Computed values

RPBE ΔSCF on r²SCAN+rVV10 geometries gives a surface Ta atom (bonded to H and 3 N, and to 2 C and S of the adsorbate; 0.1 Å above the adsorbate-free surface's top heavy atom) beside reacted EtSH (split into C2H5 (on Ta), S (on Ta) and H (on Ta)) on bare θ-TaN(0001), ending in Ta (adsorption density 1.12 nm⁻²) (remark: its lab check passed, but had no case like this; the surface is metastable, as it has a lower form; its calibration, in a metal, may not carry over; other products may be lower) a Ta 4f7/2 core-level binding energy relative to E_F (calibrated against one experimental peak) of 23.16 eV.

PBEsol ΔSCF on r²SCAN+rVV10 geometries gives a surface Ta atom (bonded to 10 Ta, and to 2 C of the adsorbate; 0.1 Å above the adsorbate-free surface's top heavy atom; one of 3 alike) beside the adsorbed product of the step RuCp2 → Ru(C5H5)* + C5H5* on bare Ta(110) (coverage 0.81 per nm²) (remark: its lab check passed, but had no case like this; the product may have lower forms) a Ta 4f7/2 core-level binding energy relative to E_F (calibrated against one experimental peak) of 22.18 eV and an E_B(Ta 4f7/2) − E_B(substrate Ta 4f7/2) of 0.61 eV.